DFT results

hexagonal Al3Ir (#194) / PBEsol on rescaled r²SCAN geometries (remark: not checked against measurements) / bulk ballistic conductance per unit area along [10-10] at 300 K: 0.264 ×10¹⁵ S/m²
trigonal Pt2Al3 (#164) / r2SCAN meta-GGA (remark: not checked against measurements) / bulk ballistic conductance per unit area along [1-100] at 300 K: 0.483 ×10¹⁵ S/m²
tetragonal diplatinum silicide (Pt2Si) (#139) / PBEsol on rescaled r²SCAN geometries (remark: not checked against measurements) / bulk ballistic conductance per unit area along [110] at 300 K: 0.541 ×10¹⁵ S/m²
tetragonal ditantalum silicide (Ta2Si) (#140) / PBEsol + non-self-consistent spin-orbit coupling on rescaled r²SCAN geometries (remark: not checked against measurements) / bulk ballistic conductance per unit area along [100] at 300 K: 0.257 ×10¹⁵ S/m²
Ti (P63/mmc) / r2SCAN meta-GGA (remark: not checked against measurements) / bulk ballistic conductance per unit area along [1-210] at 300 K: 0.612 ×10¹⁵ S/m²
orthorhombic zirconium disilicide (ZrSi2) (#63) / PBEsol on rescaled r²SCAN geometries (remark: not checked against measurements) / bulk ballistic conductance per unit area along [100] at 300 K: 0.340 ×10¹⁵ S/m²
tetragonal ditungsten nitride (W2N) (#141) / RPBE on rescaled r²SCAN geometries (remark: not checked against measurements) / bulk ballistic conductance per unit area along [100] at 300 K: 0.883 ×10¹⁵ S/m²